intermetallic Mg$_{5}$PdZn$_{4}$ (P4/mmm) by DFT (r2SCAN) -> shear modulus 27.7 GPa, Young's modulus 72.7 GPa, Poisson ratio 0.31, density 4.78 g/cm³, hydrostatic bulk modulus 63.9 GPa, universal anisotropy index 5.9
Y2GeTe4 (C2/m) by r²SCAN+rVV10 -> shear modulus 21.8 GPa, Young's modulus 54.9 GPa, Poisson ratio 0.26, density 5.54 g/cm³, hydrostatic bulk modulus 38.2 GPa, universal anisotropy index 0.31
C$_{5}$H$_{6}$BiCl$_{4}$N (Cc) by r²SCAN+rVV10 -> shear modulus 4.2 GPa, Young's modulus 11.4 GPa, Poisson ratio 0.37, density 2.79 g/cm³, hydrostatic bulk modulus 13.4 GPa, universal anisotropy index 4.7
vanadium nickel arsenide VNi$_{7}$As$_{2}$ (I4/mmm) by DFT (r2SCAN) -> shear modulus 67.6 GPa, Young's modulus 181 GPa, Poisson ratio 0.34, density 8.26 g/cm³, hydrostatic bulk modulus 185 GPa, universal anisotropy index 1.1